- amorphous Ga-Zn oxide (Ga:Zn = 1:2), Zn atom (bonded to 4 O; 3.74 Å from the defect) at interstitial H (charge -1; as H on metal; nearest metals Zn at 1.7 Å, Ga at 1.7 Å, Zn at 2.7 Å, Zn at 3.0 Å and Zn at 3.1 Å): HSE06 on r2SCAN geometries (remark: such values missed their lab check; a learned potential made the glass; usually not the lowest form at this charge) C_Q (e²qQ/h) of ⁶⁷Zn 32.4 MHz
- Si/Ti-terminated (0001) face of Ti5Si3 with one platinum atom substituted at a top-layer silicon site: BEEF-vdW on rescaled rev-vdW-DF2 geometries (remark: the same calculation in rev-vdW-DF2 missed its lab check on pure metals) E_f(Pt_Si) with respect to solid Pt and Si 0.17 eV, solute segregation energy (zero at the corresponding site 5.1 Å deep, negative where this site is more stable) -0.47 eV